First-principles data

[r2SCAN] Ti5CSb3 (space group P63/mcm): formation energy = -0.66 eV per atom
[HSE06] CsFeSe2 (space group C2/c): formation energy = -1.00 eV per atom
[r2SCAN+U] Ac2NiCoO6 (space group P4/mmm): formation energy = -2.52 eV per atom
[r2SCAN] BaTi2P2 (space group I4/mmm): formation energy = -1.18 eV per atom
[r2SCAN+U] Sr2FeInO5 (space group Pnma): formation energy = -2.44 eV per atom
[r2SCAN] V4Al (space group Immm): formation energy = -0.21 eV per atom
[PBE] calcium diazide (space group Fddd): formation energy = -0.12 eV per atom; vs observed: formation enthalpy = 14.6 kJ/mol
[HSE06] BaMgCdP2 (space group P3m1): formation energy = -0.90 eV per atom
[HSEsol] chalcopyrite CuInSe2 (space group I-42d): formation energy = -0.59 eV per atom; vs observed: formation enthalpy = -200 kJ/mol
[PBE] KHgAs (space group P63/mmc): formation energy = -0.37 eV per atom
[r2SCAN] terbium sesquioxide (space group P6322): formation energy = -3.45 eV per atom; vs observed: Tb2O3 (Ia-3): formation enthalpy = -445.5 kcal/mol (298 K)
[r2SCAN] GdRh4Pb (space group F-43m): formation energy = -0.40 eV per atom
[HSE06] NaBaBiF6 (space group P3): formation energy = -3.07 eV per atom
[PBE] Li3Ni8B6 (space group C222): formation energy = -0.26 eV per atom
[PBE] CuB3S4 (space group P21/m): formation energy = -0.22 eV per atom
[r2SCAN+rVV10] Au2InBSe4 (space group C2/c): formation energy = -0.24 eV per atom
[PBE] half-Heusler LaPtBi (space group F-43m): formation energy = -1.04 eV per atom
[PBE] BaEr2NiO5 (space group Immm): formation energy = -2.72 eV per atom
[r2SCAN+rVV10] NaSrP (space group P-62m): formation energy = -1.00 eV per atom
[PBE] CsNa2BO3 (space group Pmmn): formation energy = -1.93 eV per atom
[r2SCAN] KY3F10 (space group Fm-3m): formation energy = -4.30 eV per atom
[r2SCAN] C14 Laves phase KPb2: formation energy = -0.27 eV per atom
[r2SCAN] MnB4O5N2 (space group Imm2): formation energy = -1.95 eV per atom
[r2SCAN0] potassium lanthanum tetrafluoride (space group Pnma): formation energy = -4.13 eV per atom